DFT results

* triclinic Cu6MgOF11 (#1): r2SCAN+U number of electrons in occupied 3d states per Cu atom 9.3, copper 3d band centre (filled states only, valence band top at zero) -4.16 eV, number of electrons in occupied 2p states per O atom 5.2, oxygen 2p band centre (filled states only, valence band top at zero) -4.49 eV, number of electrons in occupied 2p states per F atom 5.7, fluorine 2p band centre (filled states only, valence band top at zero) -5.13 eV